Simulation summary

MgCo6Si2Ge4 (P-6m2, No. 187); r2SCAN (remark: doubtful: the cell and its end members may not have kept one structure); alloy formation enthalpy from the P6/mmm parent compounds MgCo6Ge6 and MgCo6Si6 -1.754 meV/atom